| formula | symmetry | functional | result |
|---|---|---|---|
| Co7Ge3 | C2/m | DFT (r2SCAN) | n(Co 3d) per atom summed over filled states 7.9; centre of gravity of the occupied Co 3d states with respect to the Fermi energy -2.61 eV; n(Ge 4s) per atom summed over filled states 1.4; centre of gravity of the occupied Ge 4s states with respect to the Fermi energy -10.15 eV; n(Ge 4p) per atom summed over filled states 3.1; centre of gravity of the occupied Ge 4p states with respect to the Fermi energy -5.01 eV |
| RhY2Si3 | Fmmm, orthorhombic | DFT (r2SCAN) | n(Y 4d) per atom summed over filled states 2.0; centre of gravity of the occupied Y 4d states with respect to the Fermi energy -2.59 eV; n(Rh 4d) per atom summed over filled states 8.5; centre of gravity of the occupied Rh 4d states with respect to the Fermi energy -2.66 eV; n(Si 3p) per atom summed over filled states 3.0; centre of gravity of the occupied Si 3p states with respect to the Fermi energy -3.36 eV |
| SrAlGeH | P3m1 | DFT (r2SCAN) | n(Al 3p) per atom summed over filled states 2.1; occupied Al 3p band center relative to the valence band maximum -3.75 eV; n(Ge 4s) per atom summed over filled states 1.3; occupied Ge 4s band center relative to the valence band maximum -8.29 eV; n(Ge 4p) per atom summed over filled states 3.7; occupied Ge 4p band center relative to the valence band maximum -1.78 eV |
| Tm4Si2O7S3 | I41/amd, tetragonal | DFT (r2SCAN) | n(S 3p) per atom summed over filled states 4.8; occupied S 3p band center relative to the valence band maximum -1.77 eV |
| RhSb2O6 | P42/mnm, tetragonal | DFT (r2SCAN) | n(Rh 4d) per atom summed over filled states 7.3; centre of gravity of the occupied Rh 4d states with respect to the Fermi energy -3.38 eV; n(Sb 5s) per atom summed over filled states 1.0; centre of gravity of the occupied Sb 5s states with respect to the Fermi energy -9.77 eV; n(Sb 5p) per atom summed over filled states 1.1; centre of gravity of the occupied Sb 5p states with respect to the Fermi energy -7.70 eV |
| BiAlAu5 | P4/mmm, tetragonal | DFT (r2SCAN) | n(Bi 6p) per atom summed over filled states 3.3; centre of gravity of the occupied Bi 6p states with respect to the Fermi energy -3.26 eV |
| ordered W0.5Mo0.5Se0.5S1.5 | P3m1, trigonal | r2SCAN+rVV10 | n(S 3p) per atom summed over filled states 4.3; occupied S 3p band center relative to the valence band maximum -4.13 eV |
| AgZr4Mg | P4/mmm, tetragonal | DFT (r2SCAN) | n(Zr 4d) per atom summed over filled states 3.2; centre of gravity of the occupied Zr 4d states with respect to the Fermi energy -1.50 eV; n(Ag 4d) per atom summed over filled states 9.7; centre of gravity of the occupied Ag 4d states with respect to the Fermi energy -5.45 eV |
| TiS5 | Cmcm, orthorhombic | r2SCAN+rVV10 | n(Ti 3d) per atom summed over filled states 2.8; centre of gravity of the occupied Ti 3d states with respect to the Fermi energy -3.31 eV; n(S 3p) per atom summed over filled states 4.2; centre of gravity of the occupied S 3p states with respect to the Fermi energy -4.08 eV |
| PdNbTe5 | Pnma, orthorhombic | r2SCAN+rVV10 | n(Pd 4d) per atom summed over filled states 9.2; centre of gravity of the occupied Pd 4d states with respect to the Fermi energy -3.73 eV; n(Nb 4d) per atom summed over filled states 4.3; centre of gravity of the occupied Nb 4d states with respect to the Fermi energy -2.76 eV; n(Te 5s) per atom summed over filled states 1.8; centre of gravity of the occupied Te 5s states with respect to the Fermi energy -11.45 eV |
| Sn2MnS4 | Imma, orthorhombic | DFT (r2SCAN) | n(Mn 3d) per atom summed over filled states 5.3; centre of gravity of the occupied Mn 3d states with respect to the Fermi energy -3.32 eV; n(Sn 5s) per atom summed over filled states 1.6; centre of gravity of the occupied Sn 5s states with respect to the Fermi energy -6.68 eV; n(Sn 5p) per atom summed over filled states 1.8; n(S 3p) per atom summed over filled states 4.7 |
| USbAs | P4/nmm, tetragonal | DFT (r2SCAN) | n(As 4s) per atom summed over filled states 1.5; centre of gravity of the occupied As 4s states with respect to the Fermi energy -10.32 eV; n(As 4p) per atom summed over filled states 3.5; centre of gravity of the occupied As 4p states with respect to the Fermi energy -2.35 eV |
| Nb3Ni4Ge4 | Immm | DFT (r2SCAN) | n(Nb 4d) per atom summed over filled states 4.4; centre of gravity of the occupied Nb 4d states with respect to the Fermi energy -2.75 eV; n(Ni 3d) per atom summed over filled states 8.9; centre of gravity of the occupied Ni 3d states with respect to the Fermi energy -2.42 eV; n(Ge 4s) per atom summed over filled states 1.3; centre of gravity of the occupied Ge 4s states with respect to the Fermi energy -9.97 eV |
| SnIn5Sr5 | P-6m2, hexagonal | DFT (r2SCAN) | n(Sn 5p) per atom summed over filled states 4.1; centre of gravity of the occupied Sn 5p states with respect to the Fermi energy -1.18 eV |
| TaRb3Cl7 | P4/mbm, tetragonal | r2SCAN+rVV10 | n(Rb 4p) per atom summed over filled states 6.0; occupied Rb 4p band center relative to the valence band maximum -11.46 eV; n(Ta 5d) per atom summed over filled states 3.4; n(Cl 3p) per atom summed over filled states 5.5; occupied Cl 3p band center relative to the valence band maximum -4.28 eV |
| Ti3Zn5 | I4/mmm | DFT (r2SCAN) | n(Ti 3d) per atom summed over filled states 3.3; centre of gravity of the occupied Ti 3d states with respect to the Fermi energy -1.59 eV; n(Zn 3d) per atom summed over filled states 9.9; centre of gravity of the occupied Zn 3d states with respect to the Fermi energy -7.51 eV |
| Sn2Ga3PtCa3 | P-62m, hexagonal | DFT (r2SCAN) | n(Sn 5s) per atom summed over filled states 1.5; centre of gravity of the occupied Sn 5s states with respect to the Fermi energy -7.18 eV; n(Sn 5p) per atom summed over filled states 3.5; centre of gravity of the occupied Sn 5p states with respect to the Fermi energy -1.91 eV |
| C15H16AlN3O | P-1, triclinic | r2SCAN+rVV10 | n(N 2p) per atom summed over filled states 3.1; occupied N 2p band center relative to the valence band maximum -5.62 eV; n(H 1s) per atom summed over filled states 0.7; occupied H 1s band center relative to the valence band maximum -5.71 eV; n(Al 3p) per atom summed over filled states 1.1; occupied Al 3p band center relative to the valence band maximum -4.74 eV |
| AlCu2BiS4 | I-42m, tetragonal | DFT (r2SCAN) | n(S 3p) per atom summed over filled states 4.8; occupied S 3p band center relative to the valence band maximum -3.84 eV |
| Fe3Pd6Au | P21/m | DFT (r2SCAN) | n(Fe 3d) per atom summed over filled states 6.4; centre of gravity of the occupied Fe 3d states with respect to the Fermi energy -3.94 eV; n(Pd 4d) per atom summed over filled states 9.4; centre of gravity of the occupied Pd 4d states with respect to the Fermi energy -3.10 eV; n(Au 5d) per atom summed over filled states 9.7; centre of gravity of the occupied Au 5d states with respect to the Fermi energy -4.41 eV |
| Ga2La2Ge | Cmcm, orthorhombic | DFT (r2SCAN) | n(La 5d) per atom summed over filled states 2.1; centre of gravity of the occupied La 5d states with respect to the Fermi energy -1.76 eV; n(La 4f) per atom summed over filled states 0.1; centre of gravity of the occupied La 4f states with respect to the Fermi energy -1.48 eV; n(Ga 4s) per atom summed over filled states 1.0; centre of gravity of the occupied Ga 4s states with respect to the Fermi energy -6.60 eV |
| BaAs2O6 | C2/c, monoclinic | DFT (r2SCAN) | n(O 2p) per atom summed over filled states 5.0; occupied O 2p band center relative to the valence band maximum -2.39 eV |
| MnRu6Ga5 | Cmmm | DFT (r2SCAN) | n(Mn 3d) per atom summed over filled states 5.5; centre of gravity of the occupied Mn 3d states with respect to the Fermi energy -2.74 eV; n(Ru 4d) per atom summed over filled states 7.5; centre of gravity of the occupied Ru 4d states with respect to the Fermi energy -2.21 eV; n(Ga 4s) per atom summed over filled states 1.0; centre of gravity of the occupied Ga 4s states with respect to the Fermi energy -7.45 eV |
| PdLiGeO4 | Imma, orthorhombic | DFT (r2SCAN) | n(Pd 4d) per atom summed over filled states 8.2; occupied Pd 4d band center relative to the valence band maximum -3.56 eV; n(Ge 4s) per atom summed over filled states 0.6; occupied Ge 4s band center relative to the valence band maximum -8.67 eV; n(Ge 4p) per atom summed over filled states 0.9; occupied Ge 4p band center relative to the valence band maximum -5.93 eV |
| Mo2Dy5O12 | C2, monoclinic | r2SCAN+U | n(Dy 5d) per atom summed over filled states 1.2; occupied Dy 5d band center relative to the valence band maximum -3.80 eV; n(Mo 4d) per atom summed over filled states 3.7; occupied Mo 4d band center relative to the valence band maximum -4.62 eV; n(O 2p) per atom summed over filled states 4.9; occupied O 2p band center relative to the valence band maximum -3.53 eV |
| Al3Mn4Ta2C3 | C2/c, monoclinic | DFT (r2SCAN) | n(Ta 5d) per atom summed over filled states 3.9; centre of gravity of the occupied Ta 5d states with respect to the Fermi energy -3.41 eV; n(Mn 3d) per atom summed over filled states 5.7; centre of gravity of the occupied Mn 3d states with respect to the Fermi energy -2.72 eV; n(Al 3p) per atom summed over filled states 2.4; centre of gravity of the occupied Al 3p states with respect to the Fermi energy -4.05 eV |
| TlNaIBr | R3m, rhombohedral | r2SCAN+rVV10 | n(Tl 6s) per atom summed over filled states 1.9; occupied Tl 6s band center relative to the valence band maximum -3.96 eV; n(Tl 6p) per atom summed over filled states 0.9; n(I 5p) per atom summed over filled states 5.4; occupied I 5p band center relative to the valence band maximum -1.31 eV; n(Br 4p) per atom summed over filled states 5.6 |
| VCsI3 | P63/mmc, hexagonal | r2SCAN+U+rVV10 | n(Cs 5p) per atom summed over filled states 6.0; occupied Cs 5p band center relative to the valence band maximum -8.11 eV; n(V 3d) per atom summed over filled states 3.7; occupied V 3d band center relative to the valence band maximum -0.81 eV; n(I 5p) per atom summed over filled states 5.5; occupied I 5p band center relative to the valence band maximum -2.13 eV |
| Bi3Ba5F | I4/mcm, tetragonal | r2SCAN+rVV10 | n(Ba 5p) per atom summed over filled states 6.0; occupied Ba 5p band center relative to the valence band maximum -13.97 eV; n(Bi 6s) per atom summed over filled states 1.8; occupied Bi 6s band center relative to the valence band maximum -9.74 eV; n(Bi 6p) per atom summed over filled states 4.8; occupied Bi 6p band center relative to the valence band maximum -1.25 eV |
| Ce2NbWN6 | P21/c | DFT (r2SCAN) | n(Ce 5d) per atom summed over filled states 1.5; centre of gravity of the occupied Ce 5d states with respect to the Fermi energy -4.18 eV; n(Ce 4f) per atom summed over filled states 1.0; centre of gravity of the occupied Ce 4f states with respect to the Fermi energy -1.94 eV; n(Nb 4d) per atom summed over filled states 2.8; centre of gravity of the occupied Nb 4d states with respect to the Fermi energy -4.50 eV |
| PdSc6Sb2 | P-62m, hexagonal | DFT (r2SCAN) | n(Sb 5p) per atom summed over filled states 4.0; centre of gravity of the occupied Sb 5p states with respect to the Fermi energy -3.45 eV |
| PdRu3Ti4 | Pmmm, orthorhombic | DFT (r2SCAN) | n(Ti 3d) per atom summed over filled states 2.8; centre of gravity of the occupied Ti 3d states with respect to the Fermi energy -2.75 eV; n(Ru 4d) per atom summed over filled states 7.4; centre of gravity of the occupied Ru 4d states with respect to the Fermi energy -3.15 eV; n(Pd 4d) per atom summed over filled states 9.2; centre of gravity of the occupied Pd 4d states with respect to the Fermi energy -4.39 eV |